DFT results

We ran r2SCAN+rVV10 with HSE06 band edges on Fm-3m Ag(110) on P-62m SrP(10-10) (remark: this method failed a lab check: a barrier's change between two metals on one substrate) and found that its electron barrier is 0.74 eV and its hole barrier is 0.40 eV.
When Fm-3m CoSi2(110) on R3m GeTe(11-20) is calculated with r2SCAN+rVV10 with HSE06 band edges (remark: this method failed a lab check: a barrier's change between two metals on one substrate), the electron barrier is 0.70 eV.
We ran r2SCAN with HSE06 band edges on the MgCu$_2$/AlAs (001) interface (remark: this method failed its lab check) and found that its electron barrier is 0.67 eV and its hole barrier is 1.33 eV.
We ran r2SCAN+rVV10 with HSE06 band edges on I4/mmm Pt2Si(112) on P-4m2 Si3Ge(112) [diamond structure (110)] (remark: this method failed a lab check: a barrier's change between two metals on one substrate) and found that its electron barrier is 0.33 eV and its hole barrier is 0.49 eV.
When the FeAl/β-Ga$_2$O$_3$ (001) interface is calculated with r2SCAN with HSE06 band edges (remark: this method failed its lab check), the electron barrier is -0.06 eV and the hole barrier is 4.25 eV.
When the RhSi/Si (001) interface, with interfacial O is calculated with r2SCAN with HSE06 band edges (remark: this method failed its lab check), the electron barrier is 0.65 eV and the hole barrier is 0.47 eV.
We ran r2SCAN+rVV10 with HSE06 band edges on a CuZn (110) coating on Li$_2$SiO$_3$ (100) and found that its electron barrier is 3.32 eV.
We ran r2SCAN on As substituting for Si at the NiSi(001)/Si(001) interface (1.12×10¹⁴ per cm²) (remark: an idealized interface; this method failed its lab check) and found that its electron barrier is 0.55 eV and its hole barrier is 0.23 eV.
When hexagonal La (0001) on top of monoclinic YTaO$_4$ (001) is calculated with r2SCAN+rVV10 with HSE06 band edges (remark: this method failed a lab check: a barrier's change between two metals on one substrate), the electron barrier is 0.63 eV and the hole barrier is 5.01 eV.
We ran r2SCAN+rVV10 with HSE06 band edges on tetragonal Ni$_3$P (110) on top of tetragonal AgAlSe$_2$ (101) (remark: this method failed a lab check: a barrier's change between two metals on one substrate) and found that its electron barrier is 1.23 eV and its hole barrier is 1.08 eV.
When MoSi2-type TaNi$_2$ (110) on top of rhombohedral RbYS$_2$ (10$\bar{1}$4) is calculated with r2SCAN+rVV10 with HSE06 band edges (remark: this method failed a lab check: a barrier's change between two metals on one substrate), the electron barrier is 0.68 eV and the hole barrier is 2.54 eV.
We ran r2SCAN+rVV10 with HSE06 band edges on tetragonal CuAl$_2$ (101) on top of rock-salt NiO (100) (remark: this method failed a lab check: a barrier's change between two metals on one substrate) and found that its electron barrier is 2.29 eV and its hole barrier is 2.34 eV.
When the HfSi/Si (001) interface, with interfacial Ca is calculated with r2SCAN with HSE06 band edges (remark: this method failed its lab check), the electron barrier is 0.25 eV and the hole barrier is 0.87 eV.
We ran r2SCAN with HSE06 band edges on the NiB/β-Ga$_2$O$_3$ (100) interface (remark: this method failed its lab check) and found that its electron barrier is 0.29 eV and its hole barrier is 3.90 eV.
We ran r2SCAN with HSE06 band edges on the YGe/AlGaSb$_2$ (110) interface (remark: this method failed its lab check) and found that its electron barrier is 0.37 eV and its hole barrier is 0.48 eV.
We ran r2SCAN+rVV10 with HSE06 band edges on cubic TiIr$_3$ (110) on top of perovskite LaRhO$_3$ (100) (remark: this method failed a lab check: a barrier's change between two metals on one substrate) and found that its electron barrier is 1.14 eV and its hole barrier is 1.00 eV.
When V3Rh on GaAs(110) is calculated with r2SCAN with HSE06 band edges (remark: this method failed its lab check), the electron barrier is 0.55 eV and the hole barrier is 0.68 eV.
When the Er$_3$Si$_5$/AlSb (110) interface is calculated with r2SCAN with HSE06 band edges (remark: this method failed a lab check: a barrier's change between two contacts on one III–V crystal; this method failed a lab check: a barrier's change between two nitrides or other such compounds on Si or Ge; 4f levels left out), the electron barrier is 0.88 eV and the hole barrier is 0.69 eV.
When body-centered tetragonal In (001) on top of monoclinic AsS$_2$ (100) is calculated with r2SCAN+rVV10 with HSE06 band edges (remark: this method failed a lab check: a barrier's change between two metals on one substrate), the electron barrier is 0.48 eV and the hole barrier is 1.57 eV.
We ran r2SCAN with HSE06 band edges on the Re/H-terminated diamond (110) interface (remark: this method failed its lab check) and found that its electron barrier is 4.85 eV and its hole barrier is 0.44 eV.
We ran r2SCAN with HSE06 band edges on the RhSi/Si (110) interface (remark: this method failed its lab check) and found that its electron barrier is 0.65 eV and its hole barrier is 0.46 eV. When RhSi on Si is measured, the Schottky barrier for electrons is 0.69 eV and the Schottky barrier for holes is 0.34 eV (p-type).
We ran r2SCAN+rVV10 with HSE06 band edges on P63/m Ti3Se4(10-10) on Pna21 MgSiN2(010) (remark: this method failed a lab check: a barrier's change between two metals on one substrate) and found that its electron barrier is 2.74 eV and its hole barrier is 2.85 eV.
We ran r2SCAN+rVV10 with HSE06 band edges on Ir(001) on NaF(001) (rock salt structure) and found that its electron barrier is 4.85 eV.
We ran r2SCAN+rVV10 with HSE06 band edges on Fm-3m TaC(100) on Pnma SrIn2O4(001) (remark: this method failed a lab check: a barrier's change between two metals on one substrate) and found that its electron barrier is -0.08 eV and its hole barrier is 3.57 eV.
When amorphous B2Ti2O7 on GaN is calculated with r2SCAN with hybrid band edges (remark: a learned potential made the glass; this method failed a lab check: barrier for electrons), the electron barrier is 1.411 eV.
When the La$_5$Si$_3$/Si (001) interface, with interfacial Al is calculated with r2SCAN with HSE06 band edges (remark: this method failed its lab check), the electron barrier is 0.37 eV and the hole barrier is 0.75 eV.
When HfRu on AlN(10-10) is calculated with r2SCAN with HSE06 band edges (remark: this method failed its lab check), the electron barrier is 2.91 eV and the hole barrier is 2.70 eV.
We ran r2SCAN with HSE06 band edges on the VRh$_3$/GaN (000$\bar{1}$) interface (remark: this method failed its lab check) and found that its electron barrier is 1.00 eV and its hole barrier is 2.16 eV.
When FeGe on InGaAs2(001) is calculated with r2SCAN with HSE06 band edges (remark: this method failed a lab check: a barrier's change between two contacts on one III–V crystal; this method failed a lab check: a barrier's change between two nitrides or other such compounds on Si or Ge), the electron barrier is 0.14 eV and the hole barrier is 0.38 eV.
We ran r2SCAN+rVV10 with HSE06 band edges on Tl(0001) on ZrO2(110) (polar orthorhombic hafnia structure) and found that its electron barrier is 1.97 eV.
We ran r2SCAN+rVV10 with HSE06 band edges on Rh(111) on Al2O3(01−12) (corundum structure) and found that its electron barrier is 4.36 eV.
When the 4H-SiC/AlO$_{1.29}$N$_{0.14}$ interface is calculated with r2SCAN with hybrid band edges (remark: a learned potential made the glass; this method failed a lab check: barrier for electrons), the electron barrier is 0.961 eV.